Computed values

Q: What does HSE06 give for O6 Si2 Sn1 (C222)?
A: The calculated band gap is 5.1 eV.

Task: estimate the PBE0@PBE result for a neutral O interstitial in α-cristobalite SiO2 (P41212) (24-atom cell).
Answer: calculated largest eigenvalue gap in the neighborhood of the Fermi level 7.626 eV and calculated gap between the highest occupied and lowest unoccupied levels 7.626 eV
When undoped SiO2 (amorphous) is measured, the band gap is 8.9 eV (approximate).